| Compound | Space group | System | Theory | Defect formation energy [eV] |
|---|---|---|---|---|
| Br6 Ca1 In2 Pb1 | R3, #146 | neutral antisite Ca on the In sublattice (site 1 of 2), 30-atom cell, μ_i = μ_i(pure element) | PBEsol | -2.35 |